tetragonal CsPbBr₃ / r2SCAN+rVV10 / ρ_calc 4.87 g/cc / energy relative to the most stable decomposition products 19 meV atom⁻¹ / energy of cohesion 3.14 eV/atom [lab value: CsPbBr3 (orthorhombic, Pnma): density 4.87 g/cm³ (300 K)]
4H polytype of SiC containing 10^19.5 Ga atoms/cm³ and 10^20.7 Ge atoms/cm³ as dopants after growth at 2200 °C with anion share 1 / our DFT code (r2SCAN) / log₁₀ of the hole density in cm⁻³ 18.56 / log₁₀(compensating charge density/cm⁻³) 14.51 / supersaturation Δμ -0.172 eV
tetragonal potassium lanthanum beryllium nitride KLaBe₄N₄ (P4/nbm) / r2SCAN / E_form -1.17 eV/atom
monoclinic lithium neptunium oxide LiNpO₄ (P2₁/c) / r2SCAN+rVV10 / volume per atom 12.8 Å³ per atom
CuGaO₂ with Li impurities at 10^18.5 cm⁻³, obtained under growth conditions of T = 500 °C, anion share 0.8 and Cu share 0.5 / VASP (PBEsol) / log₁₀ of the hole density in cm⁻³ 18.81
sulvanite-type Cu₃TaS₄ / r2SCAN+rVV10 / magnetization M 0.00 μB per atom
hexagonal zirconium silicide Zr₃Si₅ (P6̄2m) / r2SCAN / magnetization M 0.00 μB per atom
orthorhombic vanadium sulfide VS (Pmmn), (100)-oriented surface / r2SCAN+rVV10 / surface energy σ 1.48 J/m2
Pd/Pd(100) (T = 425 K, F = 0.2 ML/s) / PBE / terrace diffusion barrier 0.730 eV / activation barrier for downward interlayer transport 0.856 eV
SiC: 4H-SiC with 2 Cl and 1 H added, in charge state +2, structure 1b904c / our DFT code (PBEsol) / energy change from the start -0.90 eV
orthorhombic platinum phosphide PtP₂ (Pnnm) / r2SCAN / magnetization M 0.00 μB per atom
orthorhombic potassium lutetium tin oxide KLuSnO₄ (Pnma) / HSE06 / calculated band gap 3.67 eV